First-principles data

Formula  Symmetry  Case  Functional  Remark  Result
Ti$_{4}$Rh$_{3}$  R$\bar{3}$, no. 148  neutral Ti vacancy (VTi) (next to 7 Rh and 1 Ti), 28-atom supercell  TM  -  near-Fermi-level density of states (DOS, window half-width ≈ 0.4 eV) 1.006 states/eV per atom
TiPdAu6  C2/m  -  BEEF-vdW  -  near-Fermi-level density of states (DOS, window half-width ≈ 0.4 eV) 0.608 states/eV per atom
D022 VAl3  I4/mmm  Si substituting for V, 1 in 9  rev-vdW-DF2  -  near-Fermi-level density of states (DOS, window half-width ≈ 0.4 eV) 0.451 states/eV per atom
Ni$_{6}$GaAl$_{5}$  Cmmm, no. 65  neutral Al vacancy (VAl) (site 3 of 3), 36-atom supercell  DFT-HSE06  -  near-Fermi-level density of states (DOS, window half-width ≈ 0.4 eV) 0.345 states/eV per atom
PtNi$_{2}$Al$_{3}$  P4/mmm, no. 123  Al-site Cd (CdAl) (14-fold site), site fraction 1/12  LDA (VWN)  -  near-Fermi-level density of states (DOS, window half-width ≈ 0.4 eV) 0.414 states/eV per atom
CaAg2Ga2  P4/nmm  neutral Ga vacancy (4-fold site), 30-atom cell  SOGGA  -  near-Fermi-level density of states (DOS, window half-width ≈ 0.4 eV) 0.467 states/eV per atom
Mg$_{5}$Rh$_{6}$Sn  C2/m, no. 12  neutral Rh vacancy (VRh) (next to 6 Mg and 2 Sn), 36-atom supercell  DFT-r2SCAN  -  near-Fermi-level density of states (DOS, window half-width ≈ 0.4 eV) 0.420 states/eV per atom
MgPt$_{5}$As  P4/mmm, no. 123  Mg-site Cd (CdMg), site fraction 1/4  DFT-HSE06  -  near-Fermi-level density of states (DOS, window half-width ≈ 0.4 eV) 0.332 states/eV per atom
WZn$_{6}$  Fm$\bar{3}$m, no. 225  W-site Ta (TaW), site fraction 1/4  HISS  -  near-Fermi-level density of states (DOS, window half-width ≈ 0.4 eV) 0.334 states/eV per atom
CaPtIn$_{5}$  P4/mmm, no. 123  In-site Ge (GeIn) (11-fold site), site fraction 1/20  DFT-r2SCAN  -  near-Fermi-level density of states (DOS, window half-width ≈ 0.4 eV) 0.342 states/eV per atom
ScPt$_{6}$Zn  P4/mmm, no. 123  -  r2SCAN+SOC  -  near-Fermi-level density of states (DOS, window half-width ≈ 0.4 eV) 0.659 states/eV per atom
Ca$_{3}$Nb$_{3}$Ir$_{6}$AlZn$_{2}$  F222, no. 22  -  PBEsol+SOC  -  near-Fermi-level density of states (DOS, window half-width ≈ 0.4 eV) 0.595 states/eV per atom; ΔE$_{mix}$ vs. I$\bar{4}$m2 CaNbIr$_{2}$Al and I$\bar{4}$m2 CaNbIr$_{2}$Zn -4.578 meV atom⁻¹
ScPdGa$_{4}$  P2$_{1}$/m, no. 11  Ga-site Hg (HgGa) (10-fold site), site fraction 1/16  OFR2  -  near-Fermi-level density of states (DOS, window half-width ≈ 0.4 eV) 0.314 states/eV per atom
Au$_{6}$Sn$_{2}$Bi  C2/c, no. 15  -  vdW-DF2  -  near-Fermi-level density of states (DOS, window half-width ≈ 0.4 eV) 0.366 states/eV per atom
Ca5AuZn4  P4/mmm  neutral Zn vacancy (site 1 of 2), 40-atom cell  DFT-HSE06  -  near-Fermi-level density of states (DOS, window half-width ≈ 0.4 eV) 0.564 states/eV per atom
PdCuTe4  P2/m  neutral Pd vacancy, 24-atom cell  DFT-PBEsol  doubtful: this method may have relaxed the cell to another structure than the given one  near-Fermi-level density of states (DOS, window half-width ≈ 0.4 eV) 0.575 states/eV per atom
La$_{3}$Cu$_{4}$P$_{4}$  Immm, no. 71  -  DFT-HSE06  -  near-Fermi-level density of states (DOS, window half-width ≈ 0.4 eV) 0.295 states/eV per atom
CsUCuS3  Cmcm  As substituting for S (6-fold site), 1 in 18  SOGGA  -  near-Fermi-level density of states (DOS, window half-width ≈ 0.4 eV) 0.917 states/eV per atom; spin polarization ratio near the Fermi energy 95.39 %; total magnetic moment per cell 11 μ_B; largest local spin magnetic moment μ$_{spin}$ 1.915 μ_B
CeNi4B  P6/mmm  neutral Ni vacancy (6-fold site), 36-atom cell  DFT-PBEsol  -  near-Fermi-level density of states (DOS, window half-width ≈ 0.4 eV) 1.405 states/eV per atom
PtAu7  Fm-3m  neutral Au vacancy (next to 12 Au), 32-atom cell  SOGGA11  -  near-Fermi-level density of states (DOS, window half-width ≈ 0.4 eV) 0.310 states/eV per atom
NbPtSi  Pnma  Zn substituting for Pt, 1 in 8  DFT-PBEsol  -  near-Fermi-level density of states (DOS, window half-width ≈ 0.4 eV) 0.510 states/eV per atom
B2 VRu  Pm$\bar{3}$m, no. 221  vanadium-site Mn (Mn$_\text{V}$), dopant: Mn, 12.5%  DFT-r2SCAN  doubtful: the cells may be in different spin or electronic states, so their differences needn't come from the stated change  near-Fermi-level density of states (DOS, window half-width ≈ 0.4 eV) 0.917 states/eV per atom
TaMo$_{7}$  P4/mmm, no. 123  neutral Mo vacancy (VMo) (site 4 of 4), 32-atom supercell  r2SCAN+SOC  -  near-Fermi-level density of states (DOS, window half-width ≈ 0.4 eV) 0.552 states/eV per atom
Mg12PtIn3  P4/mmm  neutral In interstitial, 32-atom cell  vdW-DF2  -  near-Fermi-level density of states (DOS, window half-width ≈ 0.4 eV) 0.393 states/eV per atom